We ran BEEF-vdW on AuNa2Ag in I-4m2 and found that its D(E) averaged from about 0.4 eV below to about 0.4 eV above EF is 0.289 states/eV per atom. We ran r2SCAN meta-GGA on V5WN6 in P-62m and found that its D(E) averaged from about 0.4 eV below to about 0.4 eV above EF is 0.232 states/eV per atom, its G_VRH is 286.4 GPa, its Young's modulus (Voigt–Reuss–Hill average) is 680.4 GPa, its ω_max(Γ) of the simulation cell is 698.2 cm-1, its Hill-averaged Poisson ratio is 0.188 and its vL (polycrystal) is 9.534 km/s. We ran HSE06 hybrid DFT on BaHfAu2Ga2 in Amm2 and found that its D(E) averaged from about 0.4 eV below to about 0.4 eV above EF is 0.346 states/eV per atom. When HfZrTi4 in Immm is calculated with AM05, the D(E) averaged from about 0.4 eV below to about 0.4 eV above EF is 1.116 states/eV per atom. When Ta2Al3Sn in Fmmm is calculated with r2SCAN meta-GGA, the D(E) averaged from about 0.4 eV below to about 0.4 eV above EF is 0.353 states/eV per atom and the ω_max(Γ) of the simulation cell is 365.0 cm-1. We ran HSE06 hybrid DFT on Ru2Ni4Al3Ge3 in I4/mmm and found that its D(E) averaged from about 0.4 eV below to about 0.4 eV above EF is 0.264 states/eV per atom, its G_VRH is 72.51 GPa, its Young's modulus (Voigt–Reuss–Hill average) is 192.9 GPa, its ω_max(Γ) of the simulation cell is 344.8 cm-1, its Hill-averaged Poisson ratio is 0.331 and its vL (polycrystal) is 5.890 km/s. We ran rev-vdW-DF2 on ordered Al0.625In0.375 in Amm2 and found that its D(E) averaged from about 0.4 eV below to about 0.4 eV above EF is 0.437 states/eV per atom. When Li2HfZn3 in P4/mmm is calculated with OFR2, the D(E) averaged from about 0.4 eV below to about 0.4 eV above EF is 0.482 states/eV per atom. We ran DFT-LDA on Ni3Rh in Pm-3m and found that its D(E) averaged from about 0.4 eV below to about 0.4 eV above EF is 1.804 states/eV per atom, its spin polarisation in the vicinity of the Fermi level is -25.44 % and its largest local spin magnetic moment μ_spin is 0.550 Bohr magnetons. We ran vdW-DF-cx on Ti2RuSi2 in C2/m and found that its D(E) averaged from about 0.4 eV below to about 0.4 eV above EF is 0.727 states/eV per atom. We ran DFT (PBEsol) on TiCu2 in P6/mmm and found that its D(E) averaged from about 0.4 eV below to about 0.4 eV above EF is 0.701 states/eV per atom. When Cs2K2Cu3Ag in Pmm2 is calculated with HSEsol+SOC, the D(E) averaged from about 0.4 eV below to about 0.4 eV above EF is 0.311 states/eV per atom and the mixing energy relative to Cs4Cu3Ag and K4Cu3Ag in the Pmm2 structure is 13.34 meV per atom.